DFT results

Task: estimate the r²SCAN result for ScHf3Ge4 (Pm).
Answer: stiffness matrix element C44 120 GPa, stiffness matrix element C55 66.0 GPa, stiffness matrix element C66 28.3 GPa, stiffness matrix element C15 2.8 GPa, stiffness matrix element C25 -0.6 GPa and stiffness matrix element C35 2.4 GPa

Q: What does r2SCAN+U give for PbFe3(P2O7)2 (P21/c)?
A: The stiffness matrix element C11 is 151 GPa, the stiffness matrix element C12 is 60.5 GPa, the stiffness matrix element C13 is 77.5 GPa, the stiffness matrix element C22 is 134 GPa, the stiffness matrix element C23 is 72.0 GPa and the stiffness matrix element C33 is 185 GPa.

Task: estimate the r²SCAN result for InYZn2 (Pmma) (remark: elastically unstable).
Answer: stiffness matrix element C11 108 GPa, stiffness matrix element C12 67.0 GPa, stiffness matrix element C13 43.0 GPa, stiffness matrix element C22 125 GPa, stiffness matrix element C23 45.9 GPa and stiffness matrix element C33 112 GPa

Q: What does r2SCAN+rVV10 give for Bi5O9Sr (P1)?
A: The stiffness matrix element C45 is -4.2 GPa, the stiffness matrix element C46 is 1.6 GPa and the stiffness matrix element C56 is 4.4 GPa.

Q: What does r2SCAN+rVV10 give for AlCuP2S6 (R3)?
A: The stiffness matrix element C11 is 145 GPa, the stiffness matrix element C12 is 40.9 GPa, the stiffness matrix element C13 is 4.2 GPa, the stiffness matrix element C33 is 36.2 GPa, the stiffness matrix element C44 is 7.4 GPa and the stiffness matrix element C14 is -0.9 GPa.

Q: What does r²SCAN give for Fe2V3W (Cmmm)?
A: The stiffness matrix element C44 is 87.0 GPa, the stiffness matrix element C55 is 85.6 GPa and the stiffness matrix element C66 is 109 GPa.

Task: estimate the r2SCAN+U result for norrishite (KLiMn2O12Si4).
Answer: stiffness matrix element C46 -1.0 GPa

Q: What does r2SCAN+rVV10 give for (H3O)2ZrF6 (C2/c)?
A: The stiffness matrix element C46 is 7.3 GPa.